Calculated properties

## monoclinic aluminum tin oxide (Al4SnO8) (C2/m), neutral O monovacancy (VO) (next to 4 Al), 39-atom simulation cell, with respect to the elemental phases
PBE+D3 results
remark: doubtful: it includes the strain energy of another functional's geometry
formation enthalpy: 6.68 eV

## cubic intermetallic TaRu3 (Pm-3m), neutral Ru monovacancy (VRu), supercell size: 32 atoms, chemical potential limit: Ta-rich
PET-MAD-S 1.6 (machine-learned potential) results
formation enthalpy: 1.87 eV

## orthorhombic ordered Ta0.25Nb0.75Sb (Pmm2), neutral Sb monovacancy (VSb) (site 4 of 4), 32-atom simulation cell, with respect to the elemental phases
DFT (PBEsol) results
remark: doubtful: it includes the strain energy of another functional's geometry
formation enthalpy: 4.42 eV

## Mo2S3Te (P3m1), neutral Mo vacancy (next to 3 S and 3 Te), 24-atom cell, from the pure elements
MACE-MPA-0 (machine-learned potential) results
remark: doubtful: it includes the strain energy of another functional's geometry
formation enthalpy: 2.90 eV

## hexagonal tantalum tungsten nitride (TaW2N3) (P-6m2), neutral N monovacancy (VN) (next to 3 Ta and 3 W), 24-atom simulation cell, with respect to the elemental phases
DFT (PBEsol) results
remark: doubtful: it includes the strain energy of another functional's geometry
formation enthalpy: 2.01 eV

## tetragonal iron nickel nitride (FeNiN) (P4/mmm), neutral Ni monovacancy (VNi), 24-atom simulation cell, with respect to the elemental phases
MACE-MPA-0 (machine-learned potential) results
formation enthalpy: 0.68 eV

## tetragonal AlBN2 (P-4m2), neutral Al monovacancy (VAl), 32-atom simulation cell, with respect to the elemental phases
MACE-MPA-0 (machine-learned potential) results
formation enthalpy: 4.73 eV

## tetragonal zirconium trialuminide, neutral Al monovacancy (VAl) (site 2 of 3), supercell size: 40 atoms, chemical potential limit: Al-rich
rev-vdW-DF2 results
remark: doubtful: it includes the strain energy of another functional's geometry
formation enthalpy: 2.31 eV

## orthorhombic titanium molybdenum silicide (Ti3MoSi4) (Pmmm), neutral Ti monovacancy (VTi) (site 3 of 3), -1.5% biaxial strain in the (010) plane of the ordered structure, 32-atom supercell, referenced to the pure elements
PET-MAD-S 1.6 (machine-learned potential) results
formation enthalpy: 1.72 eV

## rhombohedral ordered In0.4Ga0.6N (R3m), neutral N monovacancy (VN) (site 1 of 5), 30-atom simulation cell, with respect to the elemental phases
SevenNet-l3i5 (machine-learned potential) results
formation enthalpy: 1.26 eV

## trigonal ordered MgS0.875Se0.125 (P3m1), neutral S monovacancy (VS) (site 6 of 7), 48-atom simulation cell, with respect to the elemental phases
DFT (PBEsol) results
formation enthalpy: 4.21 eV

## Ga8PAs6Sb (Pmm2), neutral Sb-on-As antisite (site 2 of 3), 32-atom cell, from the pure elements
PET-OMAD-S (machine-learned potential) results
formation enthalpy: 0.60 eV

## tetragonal intermetallic TaRuCo2 (P4/mmm), neutral Co monovacancy (VCo), 32-atom simulation cell, with respect to the elemental phases
PET-OMat-S (machine-learned potential) results
formation enthalpy: 1.95 eV

## triclinic SiO2 (silica) (P1), neutral O monovacancy (VO) (site 3 of 8), supercell size: 24 atoms, chemical potential limit: O-rich
DFT (PBE) results
remark: doubtful: it includes the strain energy of another functional's geometry
formation enthalpy: 5.38 eV

## rhombohedral ordered Sn0.25Si0.75 (R3m), neutral Si antisite on the Sn site (SiSn), supercell size: 28 atoms, chemical potential limit: Si-rich
rSCAN results
remark: doubtful: it includes the strain energy of another functional's geometry
formation enthalpy: 0.24 eV

## monoclinic gallium aluminum tin oxide (Ga2Al2SnO8) (C2/m), neutral Ga monovacancy (VGa), 39-atom simulation cell, with respect to the elemental phases
DFT-LDA results
remark: doubtful: it includes the strain energy of another functional's geometry
formation enthalpy: 10.98 eV

## tetragonal ordered GaP0.5Sb0.5 (P-4m2), neutral Ga antisite on the Sb site (GaSb), +1% biaxial (001) strain, 32-atom supercell, elemental reference states
revPBE results
remark: doubtful: it includes the strain energy of another functional's geometry
formation enthalpy: 1.04 eV

## La2Ir2I (P63/mmc), neutral La-on-Ir antisite, 30-atom cell, from the pure elements
DFT (PBE) results
formation enthalpy: 2.59 eV

## WRuO4 (P-421m), neutral W vacancy, 24-atom cell, from the pure elements
AM05 results
remark: doubtful: it includes the strain energy of another functional's geometry
formation enthalpy: 4.25 eV

## hexagonal Hg (mercury) (P6/mmm), neutral interstitial O (O_i), 27-atom simulation cell, with respect to the elemental phases
DFT (PBEsol) results
formation enthalpy: 0.02 eV

## CdZn2In2O6 (R3m), neutral In-on-Cd antisite, 44-atom cell, from the pure elements
DFT-LDA results
remark: doubtful: it includes the strain energy of another functional's geometry
formation enthalpy: -1.09 eV

## trigonal GeC (germanium carbide) (P3m1), neutral C monovacancy (VC) (site 3 of 5), supercell size: 30 atoms, chemical potential limit: C-rich
r2SCAN meta-GGA results
remark: doubtful: it includes the strain energy of another functional's geometry
formation enthalpy: 3.18 eV

## trigonal yttrium indium nitride (YIn2N3) (P-3m1), neutral N monovacancy (VN) (next to 6 In), 24-atom simulation cell, with respect to the elemental phases
MACE-MPA-0 (machine-learned potential) results
formation enthalpy: 0.81 eV

## cubic Au (gold) (Fm-3m), neutral interstitial C (C_i), 27-atom simulation cell, with respect to the elemental phases
PET-OMat-S (machine-learned potential) results
formation enthalpy: 3.97 eV